When the reaction O-H* + HfCp(NMe2)3 → O-Hf(C5H5)(NMe2)2* + HNMe2 (HfCp(NMe2)3 = (cyclopentadienyl)tris(dimethylamido)hafnium) on methyl-functionalized amorphous SiO<sub>2</sub> (model of SiOCH) with 2.8 Si-CH<sub>3</sub>/nm² and 1.4 OH/nm² (A = 1.45 nm², P = 10 Pa) is calculated with transition-state theory on rev-vdW-DF2//r²SCAN+rVV10 (remark: this method missed its lab check on sticking probabilities; one patch of a glass that a learned potential made; the slab may have a lower form), the log10(r<sub>net</sub> / s⁻¹) per site at 150 °C, competing reactions neglected is 4.1, the log10(r<sub>net</sub> / s⁻¹) per site at 250 °C, competing reactions neglected is 3.9, the log10(r<sub>net</sub> / s⁻¹) per site at 350 °C, competing reactions neglected is 3.0 and the log10(r<sub>net</sub> / s⁻¹) per site at 450 °C, competing reactions neglected is 2.2.
We ran r²SCAN+rVV10//rev-vdW-DF2 on the decomposition step of surface-bound cyclic CH(CH<sub>2</sub>CH<sub>3</sub>)CH<sub>2</sub>CH<sub>2</sub>CH<sub>2</sub>CH<sub>2</sub> to cyclic C(CH<sub>2</sub>CH<sub>3</sub>)CH<sub>2</sub>CH<sub>2</sub>CH<sub>2</sub>CH<sub>2</sub> plus adsorbed H on Ir(111) (remark: the same calculation in rev-vdW-DF2 missed its lab check; further bonds break past the saddle) and found that its activation barrier relative to the adsorbed reactant is 0.76 eV and its apparent activation barrier, referenced to the gas-phase reactant is -0.35 eV.
We ran optB88-vdW//rev-vdW-DF2 on ZrSi2 in Cmcm and found that its enthalpy of formation at 298 K (harmonic approximation) is -0.584 eV atom⁻¹.
When dual cation-doped m-Hf<sub>0.5</sub>Zr<sub>0.5</sub>O<sub>2</sub> (P21/c) with Y on 3.12% and Sc on 3.12% of cation sites and charge-compensating vacancies on 1.56% of O sites (zero external stress, random alloy modelled by one Hf<sub>15</sub>Zr<sub>15</sub>YScO<sub>63</sub> SQS) is calculated with r²SCAN+rVV10 (remark: not checked against measurements), the average high-frequency dielectric constant ε<sub>∞</sub> is 4.68.
When the reaction Ti(NH3)I3* → Ti(NH2)(HI)I2* on N/Ti-terminated TiN(100) is calculated with optB88-vdW//rev-vdW-DF2 (remark: this method puts whole depositions too far uphill; a bond is so stretched that an adsorbate may be little more than its pieces), the reaction energy E<sub>rxn</sub>, non-interacting separate adsorbates is 1.26 eV.
When a two-atom system of uncharged Ar and Xe in free space (lowest-lying state found, measured from the free-atom dissociation limit) is calculated with scalar-relativistic Hartree-Fock (remark: the same calculation in r2SCAN missed its lab check on noble gases' repulsion below 80 eV), the interatomic potential at 0.25 Å is 10032.9 eV, the interatomic potential at 0.3 Å is 6611.1 eV, the interatomic potential at 0.35 Å is 4464.1 eV, the interatomic potential at 0.4 Å is 3144.3 eV, the interatomic potential at 0.45 Å is 2298.5 eV and the interatomic potential at 0.5 Å is 1732.7 eV.
We ran TASK on r²SCAN geometries on the intrinsic I<sub>1</sub> fault on the (0001) plane in aluminum nitride in P6<sub>3</sub>mc (ε<sub>⊥</sub> = +3% (tension positive), energies as enthalpies at the resulting constant normal stress, period 49 Å) (remark: not checked against measurements) and found that its computed band-gap shrinkage is 0.094 eV, its ΔE<sub>VBM</sub> (E<sub>VBM</sub> minus that of the perfect crystal) is 0.063 eV and its conduction band offset relative to the perfect crystal (positive upward) is -0.031 eV.
When SiFI3 on Si-terminated CoSi2(111) is calculated with optB88-vdW//rev-vdW-DF2 (remark: the same calculation in rev-vdW-DF2 missed its lab check), the chemisorption or physisorption energy (negative if bound) is -0.80 eV and the ΔE<sub>form</sub> (ref. HF(g), SiH<sub>4</sub>(g), HI(g), H<sub>2</sub>(g)) is -4.07 eV.
When a Ga atom (bonded to 4 O at 1.84 to 1.93 Å) (the higher in coupling of 2 such) in amorphous InGaZnO4 (cooled at 3 K/ps) (defect-free, quenched sample 4) is calculated with HSE06 on r²SCAN geometries (remark: such values missed their lab check; a learned potential made the glass), the C_Q (e²qQ/h) of ⁷¹Ga is 14.0 MHz.
When bis(cyclopentadienyl)dihydridomolybdenum adsorbed on a full inhibitor layer of aniline (bound by aniline + OH* → C6H6N* + H2O; 4.5 per nm²) on amorphous Al2O3 with 7.2 OH per nm² (1.11 nm² cell) is calculated with r²SCAN+rVV10 (remark: not checked against measurements; one patch of a glass that a learned potential made; the slab has a lower form), the E<sub>ads</sub> of the molecule (negative = bound) is -0.50 eV.
When a free-standing [100] nanowire (d = 0.42 nm) of titanium monosilicide in Pnma (6 atoms per unit cell, composition Ti<sub>3</sub>Si<sub>3</sub>, T = 300 K, transport along the wire axis) is calculated with DFT (r2SCAN) (remark: not checked against measurements; partly reconstructed from the ideal cut; magnetic here, unlike the bulk, perhaps spuriously; gapped, so only thermal carriers conduct and the value is very unsure), the Sharvin conductance is 0.0025 G₀, the conductance per unit cross-section in the ballistic limit is 0.0014 ×10¹⁵ S/m², the Sharvin conductance per unit area relative to the bulk value is 0.0060 and the fraction of bulk conductivity at the same constant scattering time is 0.0025.
We ran r²SCAN+rVV10//rev-vdW-DF2 on Al(C<sub>2</sub>H<sub>5</sub>)<sub>2</sub>F* dissociation into Al(C<sub>2</sub>H<sub>5</sub>)F* and C<sub>2</sub>H<sub>5</sub>* on the Al/Co-terminated CoAl(110) surface (remark: the same calculation in rev-vdW-DF2 missed its lab check; the slab's lower magnetic state isn't used) and found that its activation barrier relative to the adsorbed reactant is 0.01 eV and its apparent activation barrier, referenced to the gas-phase reactant is -2.09 eV.